DFT results

compound & symmetry & case & theory & compression modulus [GPa] \\
\hline
Al₃AuIr₂Th₃ & P-62m & spin-paired calculation & r²SCAN & 130 \\
ZnLuSi & I-4m2 & - & r²SCAN & 98 \\
Ni₄CeB & P6/mmm & - & r²SCAN & 170 \\
Ni2Be9Si & R3m & no spin & r²SCAN & 153 \\
Fe₂V₃TaB₄ & Amm2 & - & r²SCAN & 261 \\
BiRhGdH₂ & P6₃/mmc & - & r²SCAN & 100 \\
CrVB₄ & R-3m & - & r²SCAN & 297 \\
SnZn₄CuRh₂ & R3m & - & r²SCAN & 149 \\